Calculations on SrPbSO6 (P312) with PBEsol yield a bulk modulus of 99 GPa.